DFT results

| crystal | space group | case | method | result |
|---|---|---|---|---|
| Mn2FeNi | P4/mmm | uniaxial strain ∥ [110]: -1.5% | MEAM (force field) | energy difference ΔE with respect to the unstrained lattice 1.146 meV atom⁻¹; uniaxial stress σ (positive in tension) -1.847 GPa |
| Al3PAs2 | P3m1 | sheared by +4.5% between the [11-20] and [0001] axes | SevenNet-0 (machine-learned potential) | energy difference ΔE with respect to the unstrained lattice 4.488 meV atom⁻¹; shearing stress (τ) 1.405 GPa |
| Sc2InN3 | P-3m1 | biaxially strained by +2% in the (0001) plane | r2SCAN+D3(BJ) | energy difference ΔE with respect to the unstrained lattice 13.55 meV atom⁻¹; avg. in-plane stress (+ = tension) 9.013 GPa |
| ZrSnSSe3 | P3m1 | biaxially strained by +1% in the (0001) plane | LDA | energy difference ΔE with respect to the unstrained lattice 2.322 meV atom⁻¹; avg. in-plane stress (+ = tension) 1.462 GPa |
| KBaFe4As4 | C2/m | biaxially strained by +0.75% in the (100) plane | MACE-MPA-0 (machine-learned potential) | energy difference ΔE with respect to the unstrained lattice 0.626 meV atom⁻¹; avg. in-plane stress (+ = tension) 0.678 GPa |
| MgZrTiO5 | Amm2 | sheared by +1.5% between the [100] and [010] axes | rigid-ion Morse (force field) | energy difference ΔE with respect to the unstrained lattice 0.647 meV atom⁻¹; shearing stress (τ) 1.081 GPa |
| rock-salt LaAs | Fm-3m | +0.5% uniaxial strain along [111] | GGA-PBEsol | energy difference ΔE with respect to the unstrained lattice 0.161 meV atom⁻¹; uniaxial stress σ (positive in tension) 0.381 GPa |
| NiPt | P2 | uniaxial strain ∥ [001]: -0.8% | MACE-MPA-0 (machine-learned potential) | energy difference ΔE with respect to the unstrained lattice 0.600 meV atom⁻¹; uniaxial stress σ (positive in tension) -1.770 GPa |
| ordered GaP0.25As0.75 | R3m | uniaxial strain ∥ [0001]: -3% | GGA-PBE | energy difference ΔE with respect to the unstrained lattice 8.696 meV atom⁻¹; uniaxial stress σ (positive in tension) -3.938 GPa |
| Al5C3N | P63/mmc | uniaxial strain ∥ [0001]: -1% | PET-MAD-S 1.6 (machine-learned potential) | energy difference ΔE with respect to the unstrained lattice 1.142 meV atom⁻¹; uniaxial stress σ (positive in tension) -3.230 GPa |
| ordered In1.5Ga0.5NAs | P-4m2 | biaxially strained by -1% in the (100) plane | MACE-MPA-0 (machine-learned potential) | energy difference ΔE with respect to the unstrained lattice 1.208 meV atom⁻¹; avg. in-plane stress (+ = tension) -0.948 GPa |
| Pb2MgSSe2 | Immm | biaxially strained by +1% in the (010) plane | GGA-PBEsol | energy difference ΔE with respect to the unstrained lattice 2.292 meV atom⁻¹; avg. in-plane stress (+ = tension) 1.474 GPa |